Calculated properties

HSE06 ΔSCF on r²SCAN geometries gives C on O's site next to Nb on Hf's site in monoclinic HfO2 (P21/c) (charge +3, on the O site with 3 Hf at 2.04 to 2.14 Å, atom: Nb with 6 O at 1.96 to 2.29 Å and 1 C at 2.02 Å, part of the defect) (remark: such values missed their lab check, which had only other elements) a Nb 3d core-level binding energy shift relative to substitutional Nb on the Hf site in charge state +1 of -0.61 eV.

HSE06 ΔSCF on r²SCAN geometries gives a chlorine–niobium defect pair (Cl_S–Nb_W) in tungstenite (WS₂) (No. 194) (2H polytype, at the measured lattice, charge 0, atom: Nb with 5 S at 2.43 to 2.44 Å and 1 Cl at 2.50 Å, part of the defect) (remark: such values missed their lab check, which had only other elements) a Nb 3d core-level binding energy shift relative to substitutional Nb on the W site in charge state -1 of 0.72 eV.